Computed values

Crystal & Case & Functional & Remark & Result \\
\hline
adsorbed CH₃N on Si-terminated C54-TiSi₂(111) & - & rev-vdW-DF2 & - & net adsorbate charge (Bader partitioning of the electron density) -1.48 e; work-function difference between the surface with and without the adsorbate, one adsorbate per 1.36 nm² -0.29 eV; highest harmonic vibrational frequency of the adsorbate 2999 cm^-1 \\
Hf(OEt)4 adsorbed on Ru(0001), with a quarter layer of O in hcp hollows (2×2) & non-dissociative adsorption, θ = 0.57 nm⁻² & r²SCAN+rVV10 & - & Bader net charge on the adsorbed molecule or its fragments 0.12 e; work function change upon adsorption -0.73 eV \\
CF adsorbed on hydroxylated monoclinic ZrO2(-111), with 4.5 bridging OH per nm² & coverage 0.75 per nm², intact & r²SCAN+rVV10 & at best metastable, as a reacted form is lower in r2SCAN+rVV10; a bond of the surface opens & Bader net charge on the adsorbed molecule or its fragments 0.06 e; adsorbate-induced shift of the vacuum level 0.50 eV; absolute value of the Hirshfeld magnetic moment on the adsorbate 0.46 Bohr magnetons \\
CH3O adsorbed on Rh(111) precovered with 6.0 Cl per nm² & 1.01 nm² cell & rev-vdW-DF2 & - & net adsorbate charge (Bader partitioning of the electron density) -0.37 e; adsorption-induced work function change -0.23 eV; highest harmonic vibrational frequency of the adsorbate 3013 cm^-1 \\
Pt(MeCp)Me3 adsorbed on bare bixbyite In2O3(111) & non-dissociative adsorption, θ = 0.56 nm⁻² & r²SCAN+rVV10 & - & Bader net charge on the adsorbed molecule or its fragments 0.09 e; adsorbate-induced shift of the vacuum level -0.50 eV \\
adsorbed O₂ on fluorinated bixbyite-phase Y₂O₃(111) with a bridging F density of 3.1 nm⁻² & non-dissociative adsorption, θ = 0.52 nm⁻² & r²SCAN+rVV10 & - & Bader net charge on the adsorbed molecule or its fragments -0.05 e; adsorbate-induced shift of the vacuum level -0.04 eV; absolute value of the Hirshfeld magnetic moment on the adsorbate 1.91 Bohr magnetons \\
pyridine adsorbed on amorphous InGaZnO4 with 6.9 OH per nm² & non-dissociative adsorption, θ = 0.86 nm⁻² & r²SCAN+rVV10 & one small patch, and a learned potential made the glass; the surface is metastable, as it has a lower form; a bond of the surface opens & Bader net charge on the adsorbed molecule or its fragments 0.10 e; adsorbate-induced shift of the vacuum level -0.47 eV \\
Ni(iPr-dad)2 adsorbed on Ni/Si-terminated NiSi(111) precovered with 13.0 Si per nm² & 1.54 nm² cell, iPr-dad: 1,4-diisopropyl-1,4-diazabutadiene & rev-vdW-DF2 & the search may have missed a lower arrangement of the layer & net adsorbate charge (Bader partitioning of the electron density) 0.06 e; adsorption-induced work function change -0.84 eV; highest harmonic vibrational frequency of the adsorbate 3079 cm^-1 \\
atomic Co adsorbed on Co/Si-terminated CoSi(100) precovered with 15.4 Si per nm² & lateral cell area: 1.17 nm² & rev-vdW-DF2 & the surface itself rearranges; the layer rearranges into a higher form than its reference, and a lower one may exist & net adsorbate charge (Bader partitioning of the electron density) -0.62 e; adsorption-induced work function change 0.00 eV; highest harmonic vibrational frequency of the adsorbate 261 cm^-1 \\
phenol adsorbed on α-cristobalite SiO2(101) with 2.4 OSiMe3 and 2.4 OH per nm² & non-dissociative adsorption, θ = 0.61 nm⁻² & r²SCAN+rVV10 & distant slab atoms move, so it may depend on the cell's size; one of several forms of this termination & Bader net charge on the adsorbed molecule or its fragments 0.01 e; adsorbate-induced shift of the vacuum level -0.01 eV \\
adsorbed O₃ on β-Si₃N₄(0001) with surface densities of 6.0 nm⁻² NH₂ and 6.0 nm⁻² NH & non-dissociative adsorption, θ = 0.67 nm⁻² & r²SCAN+rVV10 & the gap nearly closes, so it's sensitive to the cell and method; at best metastable, as a reacted form is lower in r2SCAN+rVV10 & Bader net charge on the adsorbed molecule or its fragments -0.39 e; adsorbate-induced shift of the vacuum level 0.95 eV; absolute value of the Hirshfeld magnetic moment on the adsorbate 0.37 Bohr magnetons \\
EtOH adsorbed on Si0.5Ge0.5(100)-(2×1), with one H on each dimer atom & non-dissociative adsorption, θ = 0.82 nm⁻² & r²SCAN+rVV10 & one random arrangement of the alloy & Bader net charge on the adsorbed molecule or its fragments -0.02 e; adsorbate-induced shift of the vacuum level -0.36 eV \\
SiH3(NMe2) adsorbed on bare monoclinic HfO2(001) & non-dissociative adsorption, θ = 0.95 nm⁻² & r²SCAN+rVV10 & the surface is metastable, as it has a lower form; at best metastable, as a reacted form is lower in r2SCAN+rVV10; a bond of the surface opens & Bader net charge on the adsorbed molecule or its fragments 0.24 e; adsorbate-induced shift of the vacuum level -0.62 eV \\
adsorbed W(CH₃) on Si-terminated tetragonal WSi₂(112) & - & rev-vdW-DF2 & - & net adsorbate charge (Bader partitioning of the electron density) 0.09 e; work-function difference between the surface with and without the adsorbate, one adsorbate per 1.24 nm² -0.13 eV; highest harmonic vibrational frequency of the adsorbate 3003 cm^-1 \\
Cp adsorbed on Si-terminated ZrSi2(021) (axes c < a < b) & - & rev-vdW-DF2 & - & net adsorbate charge (Bader partitioning of the electron density) -0.63 e; work-function difference between the surface with and without the adsorbate, one adsorbate per 0.92 nm² -0.52 eV; highest harmonic vibrational frequency of the adsorbate 3134 cm^-1 \\
SiCHCH₂ adsorbate on the aluminum-terminated (001) face of θ-CuAl₂ & - & rev-vdW-DF2 & - & net adsorbate charge (Bader partitioning of the electron density) -2.17 e; work-function difference between the surface with and without the adsorbate, one adsorbate per 1.46 nm² 0.10 eV; highest harmonic vibrational frequency of the adsorbate 2931 cm^-1 \\
adsorbed SiH on the Ni-terminated (100) surface of δ-Ni₂Si (axis convention b < a < c) & - & rev-vdW-DF2 & - & net adsorbate charge (Bader partitioning of the electron density) 0.31 e; work-function difference between the surface with and without the adsorbate, one adsorbate per 1.05 nm² -0.05 eV; highest harmonic vibrational frequency of the adsorbate 2124 cm^-1 \\
AlMe3 adsorbed on bare monoclinic WO3(001) & non-dissociative adsorption, θ = 0.92 nm⁻² & r²SCAN+rVV10 & the gap nearly closes, so it's sensitive to the cell and method; at best metastable, as a reacted form is lower in r2SCAN+rVV10 & Bader net charge on the adsorbed molecule or its fragments 0.18 e; adsorbate-induced shift of the vacuum level 0.22 eV \\
CHNH2 adsorbed on Mo(111) & - & rev-vdW-DF2 & - & net adsorbate charge (Bader partitioning of the electron density) -0.68 e; work-function difference between the surface with and without the adsorbate, one adsorbate per 1.2 nm² -0.41 eV; highest harmonic vibrational frequency of the adsorbate 3375 cm^-1 \\
CHC on the (111) surface of iridium precovered with 7.8 oxygen atoms per nm² & lateral cell area: 1.03 nm² & rev-vdW-DF2 & - & net adsorbate charge (Bader partitioning of the electron density) -0.34 e; adsorption-induced work function change -0.34 eV; highest harmonic vibrational frequency of the adsorbate 3152 cm^-1 \\
C₂H₂ on Si(100)-(2×1) with each dimer atom capped by a single H & non-dissociative adsorption, θ = 0.85 nm⁻² & r²SCAN+rVV10 & at best metastable, as a reacted form is lower in r2SCAN+rVV10; some Bader basins are ill defined & Bader net charge on the adsorbed molecule or its fragments 0.00 e \\
Ti(CH3)2 adsorbed on N/Ti-terminated TiN(100) & - & rev-vdW-DF2 & - & net adsorbate charge (Bader partitioning of the electron density) -0.07 e; work-function difference between the surface with and without the adsorbate, one adsorbate per 1.07 nm² -0.03 eV; highest harmonic vibrational frequency of the adsorbate 3058 cm^-1 \\
AlCl₃ on anatase TiO₂(101) after fluorination to 5.2 terminal and 5.2 bridging F per nm² & non-dissociative adsorption, θ = 0.86 nm⁻² & r²SCAN+rVV10 & - & Bader net charge on the adsorbed molecule or its fragments 0.06 e; adsorbate-induced shift of the vacuum level 0.99 eV \\
WO(C₂H₅)Cl₃ adsorbed on the W (110) facet & - & rev-vdW-DF2 & some starts fell apart, so it may be short-lived & net adsorbate charge (Bader partitioning of the electron density) -2.02 e; work-function difference between the surface with and without the adsorbate, one adsorbate per 1.14 nm² 0.19 eV; highest harmonic vibrational frequency of the adsorbate 2997 cm^-1 \\